Crystal  System  Theory  Remark  Result
TiN(111) with a full layer of O on the sites of the next N layer and H on one O in three  band of the skeletal bend at Ti bonded to three N and three O (mixed with the motion of the slab's own bonds; 4 modes per cell), lateral cell size 0.9 nm²  r2SCAN+rVV10  such values missed their lab check in r2SCAN+rVV10; an idealized termination; less sure, as it couples to atoms that were held  ω_harm (intensity-weighted mean) 314 cm-1; harmonic vibrational frequency upon H-to-D isotopic substitution 313 cm-1
H₂(ad) → 2 H(ad) on Mo(110) (EtCp precoverage: 2.3 nm⁻²)  simulation cell of 1.75 nm² in the surface plane  optB88-vdW//rev-vdW-DF2  the same calculation in rev-vdW-DF2 missed its lab check on clean surfaces' barriers; an adsorbed state may be short-lived; it may split as it lands; the saddle has no imaginary mode on a rigid slab; the saddle is mainly another motion than the bond's breaking  activation barrier relative to the adsorbed reactant 0.01 eV